Calculated properties

Within r2SCAN, Ca$_2$HgF$_6$ (Immm, no. 71) (+1.2% biaxial strain in the (001) plane) is found to have an energy difference ΔE with respect to the unstrained lattice of 1.631 meV/atom and an average in-plane stress (tensile positive) of 1.565 GPa.
Within HSE06, MgY$_3$N (Pm-3m, no. 221) (-1.5% biaxial strain in the (001) plane) is found to have an energy difference ΔE with respect to the unstrained lattice of 4.156 meV/atom and an average in-plane stress (tensile positive) of -2.193 GPa.
CoMo3 (Immm) (-0.5% uniaxial strain along [001]) was studied in SevenNet-l3i5 (machine-learned potential), where its energy difference ΔE with respect to the unstrained lattice equals 0.139 meV/atom and its σ (uniaxial, tension positive) equals -0.610 GPa.
Mg$_2$In$_3$GaO$_8$ (R-3m, no. 166) (-2.4% biaxial strain in the (11-20) plane) was studied in PBEsol, where its energy difference ΔE with respect to the unstrained lattice equals 11.25 meV/atom and its average in-plane stress (tensile positive) equals -6.156 GPa.
Within r2SCAN, Pb2Ge2STe3 (R3m) (+1.2% biaxial strain in the (0001) plane) is found to have an energy difference ΔE with respect to the unstrained lattice of 1.890 meV/atom and an average in-plane stress (tensile positive) of 0.844 GPa.
YNbO$_4$ (P2/c, no. 13) (-2.4% uniaxial strain along [100]) was studied in r2SCAN, where its energy difference ΔE with respect to the unstrained lattice equals 5.475 meV/atom and its σ (uniaxial, tension positive) equals -5.913 GPa.
Ru2RhNiAl4 (Pmm2) (-2% uniaxial strain along [100]) was studied in r2SCAN, where its energy difference ΔE with respect to the unstrained lattice equals 4.800 meV/atom and its σ (uniaxial, tension positive) equals -5.987 GPa.
Within LDA, rutile GeO$_2$ (P4$_2$/mnm, no. 136) (+1% biaxial strain in the (110) plane) is found to have an energy difference ΔE with respect to the unstrained lattice of 3.678 meV/atom and an average in-plane stress (tensile positive) of 6.110 GPa.